Compound  Space group  Method  Absorption of a small sphere in water (400 to 700 nm) [μm²/μm³]  Absorption of a small sphere in water (700 to 1350 nm) [μm²/μm³]
tetragonal InMg₇  I4/mmm, #139  DFT-r2SCAN  5.5  1.3
Ti6Pt7Al16  Fm-3m  DFT-r2SCAN  13  4.9
tetragonal Al₂Cr₃Mn  P4mm, #99  DFT-r2SCAN  11  3.8
cubic BHf₃N₃Zr  Pm-3m, #221  DFT-r2SCAN  29  8.2
tetragonal InMg₂Rh₂Sc₅  P4/mbm, #127  DFT-r2SCAN  20  7.0
tetragonal AgHfMo  P4/nmm, #129  DFT-r2SCAN  9.7  4.3
Ba3Mg9Zn2  Immm  DFT-r2SCAN  23  5.1
monoclinic Au₄Mg₂Pd₃  C2/m, #12  DFT-r2SCAN  24  4.9
tetragonal BaCoIrP₂  I-4m2, #119  DFT-r2SCAN  18  8.2
rhombohedral ordered Y₂ZnIn₀.₅Al₀.₅  R-3m, #166  DFT-r2SCAN  14  3.8
orthorhombic Ga₂LaZn₄  Cmmm, #65  DFT-r2SCAN  10  4.5
cubic NiPdSc₄  F-43m, #216  DFT-r2SCAN  17  4.6